Simulation summary

## bare cubic TaN(100), distorted, full inhibitor layer of ethanol (bound by EtOH → C2H5O* + ½ H2), A = 1.54 nm², θ = 7.8 molecules nm⁻²
rev-vdW-DF2//r2SCAN+rVV10 results
remark: r2SCAN+rVV10 missed its lab check on layers' densities and losses; its electronic state is in doubt
mean ΔE_rxn per molecule: -1.72 eV

## Cu (111), bare, reaction Mo(PhEt)2 → Mo(PhEt)* + PhEt* (Mo(PhEt)2 = bis(ethylbenzene)molybdenum), supercell area of 1.48 nm²
rev-vdW-DF2//r2SCAN+rVV10 results
remark: r2SCAN+rVV10 missed its lab check on barriers; a structure isn't fully relaxed; the path was followed in a higher electronic state; the saddle covers only part of the step
apparent activation energy relative to the separated reactants: 0.22 eV

## a-HfO2 with an OH site density of 6.7 sites/nm², reaction [C4H9S]* + ZrCp(NMe2)3 → NMe2* + [C4H9S]Zr(C5H5)(NMe2)2 (ZrCp(NMe2)3 = (cyclopentadienyl)tris(dimethylamido)zirconium) at a full inhibitor layer of butanethiol (bound by BuSH + OH* → C4H9S* + H2O; 3.3 per nm²), 10 Pa gas pressure, 1.19 nm² cell
transition-state theory on ωB97M-V//r2SCAN+rVV10 results
remark: not checked against measurements; from a constrained structure, not a true saddle; one patch of a glass that a learned potential made; with estimated vibrations
log₁₀ of the net reaction rate per surface site (s⁻¹) at 150 °C, side reactions ignored: -7.8
log₁₀ of the net reaction rate per surface site (s⁻¹) at 250 °C, side reactions ignored: -7.3
log₁₀ of the net reaction rate per surface site (s⁻¹) at 350 °C, side reactions ignored: -7.0

## a-WO3 with 4.1 OH/nm² (W native oxide model), reaction C6H11O* + H2 → C6H12O + H* at a full inhibitor layer of 3-hexyne (bound by hexyne + H* → C6H11*; 2.7 per nm²), 10 Pa gas pressure, 1.46 nm² cell
transition-state theory on rev-vdW-DF2//r2SCAN+rVV10 results
remark: r2SCAN+rVV10 missed its lab check on layers' densities and losses; one patch of a glass that a learned potential made
Arrhenius activation energy referenced to the adsorbed state at 250 °C: 2.25 eV
lg(k/s⁻¹) for the reaction starting from the adsorbed state, 250 °C: -10.5
log10 of the back-reaction rate constant in s⁻¹ at 250 °C: 1.6
log10 of the reaction probability at 250 °C: -24.5

## Ir (111), bare, reaction MoO2Cl2 → MoO2Cl* + Cl* at a full inhibitor layer of (dimethylamino)trimethylsilane (bound by SiMe3(NMe2) → SiC5H14N* + ½ H2; 1.9 per nm²), less one molecule per cell,, 10 Pa gas pressure, 1.59 nm² cell
transition-state theory on optB88-vdW//r2SCAN+rVV10 results
remark: not checked against measurements; the product can fall back, so it assumes a further step that takes 1 s; with estimated vibrations
log₁₀ of the net reaction rate per surface site (s⁻¹) at 250 °C, side reactions ignored: 0.9
log₁₀ of the net reaction rate per surface site (s⁻¹) at 400 °C, side reactions ignored: 0.8
log₁₀ of the net reaction rate per surface site (s⁻¹) at 550 °C, side reactions ignored: -0.7

## non-crystalline Si3N4 with areal densities of 4.3 F and 4.3 NH per square nanometre, reaction N-H* + Hf(NEtMe)4 → N-Hf(NEtMe)3* + HNEtMe (Hf(NEtMe)4 = tetrakis(ethylmethylamido)hafnium), supercell area of 1.16 nm²
r2SCAN+rVV10 results
remark: crowded by its periodic images; one patch of a glass that a learned potential made; the slab has a lower form
H–N separation at the saddle point for the bond that forms: 1.38 angstrom
Hf–N separation at the saddle point for the bond that forms: 2.60 angstrom
N–H separation at the saddle point for the bond that breaks: 1.25 angstrom
Hf–N separation at the saddle point for the bond that breaks: 2.19 angstrom
lower bound on the imaginary frequency along the reaction coordinate at the transition state: 1118 1/cm
zero-point vibrational energy (ZPVE) correction to the transition-state energy vs separated reactants: -0.03 eV

## Si(100)-2×1 fully covered by H–Si–Si–OH dimers with the same orientation along the row, MoOCl4 adsorbed, supercell area of 1.18 nm²
rev-vdW-DF2//r2SCAN+rVV10 results
remark: not checked against measurements; an electron probably moves on adsorption
molecular adsorption energy (negative if bound): -1.13 eV

## amorphous SiO2 with 4.1 OH per nm², H2 adsorbed on a full inhibitor layer of butanoic acid (bound by nPrCOOH + OH* → C4H7O2* + H2O; 3.4 per nm²), 1.45 nm² cell
ωB97M-V//r2SCAN+rVV10 results
remark: r2SCAN+rVV10 missed its lab check on layers' densities and losses; one patch of a glass that a learned potential made; the slab has a lower form
molecular adsorption energy (negative if bound): -0.13 eV

## W (110), bare, (cyclopentadienyl)tris(dimethylamido)hafnium adsorbed on a full inhibitor layer of butyltrihydroxysilane (bound by Si(nBu)(OH)3 → SiC4H11O3* + ½ H2; 5.4 per nm²), 10 Pa gas pressure, 1.48 nm² cell
transition-state theory on optB88-vdW//r2SCAN+rVV10 results
remark: not checked against measurements; with estimated vibrations
base-10 logarithm of the equilibrium fractional coverage of the intact adsorbate at 250 °C, without reactions: -8.7

## bare NiSi(010) surface, indexed in Pnma with b as the shortest axis, tetrakis(dimethylamido)hafnium adsorbed, supercell area of 1.13 nm²
transition-state theory on optB88-vdW//r2SCAN+rVV10 results
remark: not checked against measurements; crowded by its periodic images; the slab has a lower form
molecular desorption activation energy from the local Arrhenius slope at 250 °C: 2.98 eV
base-10 logarithm of the rate constant for desorption of the intact molecule in s⁻¹ at 150 °C: -11.0
base-10 logarithm of the rate constant for desorption of the intact molecule in s⁻¹ at 250 °C: -4.2
base-10 logarithm of the rate constant for desorption of the intact molecule in s⁻¹ at 350 °C: 0.4
base-10 logarithm of the rate constant for desorption of the intact molecule in s⁻¹ at 450 °C: 3.7

## bare TiN(100), reaction Mn(EtCp)2 → C14H17Mn* + H* (by C-H scission, on the surface's metal atoms; Mn(EtCp)2 = bis(ethylcyclopentadienyl)manganese), 1.16 nm² cell, gas at 10 Pa
transition-state theory on r2SCAN+rVV10 results
remark: this method missed its lab check on sticking probabilities; assumes that the H is carried off; crowded by its periodic images; the adsorbed molecule has a nearly broken bond; the gas's spin state is unsure; the product is barely a minimum; with estimated vibrations
log₁₀ of the net reaction rate per surface site (s⁻¹) at 150 °C, side reactions ignored: 4.2
log₁₀ of the net reaction rate per surface site (s⁻¹) at 250 °C, side reactions ignored: 4.2
log₁₀ of the net reaction rate per surface site (s⁻¹) at 350 °C, side reactions ignored: 4.1
log₁₀ of the net reaction rate per surface site (s⁻¹) at 450 °C, side reactions ignored: 4.0

## Mo (110), bare, reaction MoO2Cl2 → MoO2Cl2* (between the inhibitors) at a full inhibitor layer of octylphosphonic acid (bound by OctPO3H2 → PC8H18O3* + ½ H2; 5.9 per nm²), less one molecule per cell,, 10 Pa gas pressure, 1.54 nm² cell
transition-state theory on rev-vdW-DF2//r2SCAN+rVV10 results
remark: not checked against measurements; from a constrained structure, not a true saddle; the reference layer relaxed to a lower form; the top may be a constrained point on the way into the layer; with estimated vibrations
Arrhenius activation energy referenced to the adsorbed state at 400 °C: 1.43 eV
lg(k/s⁻¹) for the reaction starting from the adsorbed state, 400 °C: 1.2
log10 of the reaction probability at 400 °C: -10.7

## Rh (111), bare, MoCl5 adsorbed on a full inhibitor layer of butanethiol (bound by BuSH → C4H9S* + ½ H2; 7.0 per nm²), supercell area of 0.99 nm²
transition-state theory on optB88-vdW//r2SCAN+rVV10 results
remark: not checked against measurements; its electronic state is in doubt; r2SCAN+rVV10's magnetism here may be an artefact; the adsorbed precursor is ionized, so this holds only at about one per cell; with estimated vibrations
molecular desorption activation energy from the local Arrhenius slope at 400 °C: 0.96 eV
base-10 logarithm of the rate constant for desorption of the intact molecule in s⁻¹ at 250 °C: 7.6
base-10 logarithm of the rate constant for desorption of the intact molecule in s⁻¹ at 400 °C: 9.7
base-10 logarithm of the rate constant for desorption of the intact molecule in s⁻¹ at 550 °C: 11.0

## clean (001) surface of C54-TiSi2, reaction Hf(MeCp)2Me(OMe) → Hf(MeCp)2Me* + OMe* (Hf(MeCp)2Me(OMe) = methoxo(methyl)bis(methylcyclopentadienyl)hafnium), supercell area of 1.57 nm²
rev-vdW-DF2//r2SCAN+rVV10 results
remark: r2SCAN+rVV10 missed its lab check on barriers; a lower, reacted state exists; the saddle may be that of another motion; the slab has a lower form
activation energy from the adsorbed state: 0.23 eV

## a-MoO3 with 4.1 OH/nm² (Mo native oxide model), reaction Mo(C6H6)2 → C12H11Mo* + H* (by C-H scission, and then H2O leaves to the gas, taking the surface's OH with it), supercell area of 1.46 nm²
optB88-vdW//r2SCAN+rVV10 results
remark: not checked against measurements; a structure isn't fully relaxed; one patch of a glass that a learned potential made; other bonds change too
annealed-surface reaction energy, separated reactants to separated products: -0.98 eV

## Cu2O(100) with 5.6 bridging OH per nm² (a model of copper's native oxide), carrying the product of O-H* + Ru(EtCp)(dmpd) → O-Ru(EtCp)* + Hdmpd, reaction Ru(EtCp)* + H2 → RuH(EtCp)* + H* (with that H on an atom that held the fragment), supercell area of 1.43 nm²
HSE06-D3(BJ)//r2SCAN+rVV10 results
remark: not checked against measurements; its electronic state is in doubt; the precursor's own reaction is doubtful
activation energy from the adsorbed state: 0.86 eV